argutite (germanium oxide), +6.75% shear strain between [001] and [110] by MS1 -> strain energy 16.08 meV per atom, τ 9.095 GPa